Simulation summary

With DFT-r2SCAN, we obtain for GaN in P6_3mc (wurtzite-type, uniaxial tension along [0001] superimposed on a constant 8 GPa hydrostatic pressure, other stresses relaxed, stress and strain excluding the hydrostatic preload) a length of the most stretched Ga–N bond at 12.5% tensile strain of 2.117 Å, a length of the most stretched Ga–N bond at 15% tensile strain of 2.192 Å, a length of the most stretched Ga–N bond at 15.8% tensile strain of 2.224 Å, a length of the most stretched Ga–N bond at 17.5% tensile strain of 2.290 Å and a length of the most stretched Ga–N bond at 20% tensile strain of 2.433 Å.